Calculated properties

PtNi3Ge4 (space group Pm, No. 6), +1% (100) biaxial strain by PW91 => DOS near EF (about ±0.2 eV) 0.379 states/eV per atom
Hg2TeS (space group R-3m, No. 166) by PBE => volume 24.3 Å³ per atom